First-principles data

Q: What does DFT (r2SCAN) give for tetragonal ZrCo4Ge6 (space group I-42m)?
A: The electric field gradient Vzz at Zr is 8.64 ×10²¹ V/m², the Zr-site field-gradient asymmetry parameter is 0.00, the magnitude of e²qQ/h at the Zr site is 36.8 MHz, the frequency of the uppermost Zr NQR line is 11.0 MHz, the electric field gradient Vzz at Co is -2.82 ×10²¹ V/m² and the Co-site field-gradient asymmetry parameter is 0.15.

Task: estimate the DFT (r2SCAN) result for SrMg4Cu2 (space group P42/mnm).
Answer: ρλ figure of merit along the worst transport axis 16.1 ×10⁻¹⁶ Ω m²